Simulation summary

Q: What does DFT (LDA) give for perovskite SrTiO₃ with 1 Sr substituting for Ti and 1 O vacancy per 8 formula units (most stable configuration found, fully relaxed, P1 symmetry, pseudocubic a ≤ b ≤ c) (remark: the same calculation in r2SCAN+rVV10 missed its lab check; the cell is polar, so this may be a frozen ferroelectric's response; omits the quantum motion that keeps real SrTiO3 non-polar)?
A: The soft phonon frequency for polarization along a is 250 cm⁻¹, the soft phonon frequency for polarization along b is 122 cm⁻¹, the soft-mode wavenumber along c is 177 cm⁻¹, the relative weight of the soft mode in the phonon part of the permittivity (E ∥ a) is 0.10, the Δε_soft/ε_ion along b is 0.16 and the Δε_soft/ε_ion along c is 0.14.

Q: What does DFT (LDA) give for rutile TiO₂ with 3 Sc substituting for Ti and 1 Sc interstitial per 16 formula units (lowest-energy configuration in the search, zero-stress geometry, symmetry P1, a ≤ b along the parent rutile axes) (remark: the same calculation in r2SCAN+rVV10 missed its lab check; the rutile cell can't hold a distortion that may lower it; undoped rutile TiO2 comes out much too soft)?
A: The soft phonon frequency for polarization along a is 180 cm⁻¹, the soft phonon frequency for polarization along b is 180 cm⁻¹, the soft-mode wavenumber along c is 273 cm⁻¹, the relative weight of the soft mode in the phonon part of the permittivity (E ∥ a) is 0.19, the Δε_soft/ε_ion along b is 0.22 and the Δε_soft/ε_ion along c is 0.13.

Task: estimate the r2SCAN+rVV10 result for Ruddlesden-Popper Sr₄Ti₃O₁₀ with 1 Sr replaced by La and 1 Ti replaced by Al per 2 formula units (lowest arrangement found, stress-free, space group C2, the ideal Ruddlesden-Popper cell's axes a ≤ b) (remark: this method missed its lab check; the soft mode is very sensitive to the pseudopotentials).
Answer: soft phonon frequency for polarization along a 55 cm⁻¹, soft phonon frequency for polarization along b 80 cm⁻¹, soft-mode wavenumber along c 194 cm⁻¹, relative weight of the soft mode in the phonon part of the permittivity (E ∥ a) 0.12, Δε_soft/ε_ion along b 0.13 and Δε_soft/ε_ion along c 0.21

Task: estimate the DFT (LDA) result for Zr-alloyed SrTiO₃ perovskite with 1 Zr on the Ti sublattice per 4 formula units (biaxially strained (001) film, ε = +2%, space group P1, pseudo-cubic frame with a ≤ b) (remark: the same calculation in r2SCAN+rVV10 missed its lab check; for one orientation of the dopants; the cell is polar, so this may be a frozen ferroelectric's response; r2SCAN+rVV10 missed a lab check of how strain shifts anatase's soft mode; omits the quantum motion that keeps real SrTiO3 non-polar).
Answer: soft phonon frequency for polarization along a 68 cm⁻¹, soft phonon frequency for polarization along b 56 cm⁻¹, soft-mode wavenumber along c 113 cm⁻¹, relative weight of the soft mode in the phonon part of the permittivity (E ∥ a) 0.12, Δε_soft/ε_ion along b 0.26 and Δε_soft/ε_ion along c 0.26